Simulation summary

gallium nitride GaN, gallium-site iron complexed with gallium-site aluminum, q = 0, S = 5/2, approximately C1 symmetry / PBEsol on HSE06 geometries / net spin on all the Al atoms 0.01 electrons / net spin on all the Fe atoms 3.83 electrons / net spin on all the Ga atoms 0.17 electrons / net spin on all the N atoms 0.99 electrons
alpha-Al2O3 (R-3c, #167), aluminum-site hafnium complexed with oxygen-site fluorine, q = -1, S = 1/2, approximately C1 symmetry / HSE06 hybrid DFT / net spin on all the Al atoms 0.20 electrons / net spin on all the F atoms 0.07 electrons / net spin on all the Hf atoms 0.51 electrons / net spin on all the O atoms 0.22 electrons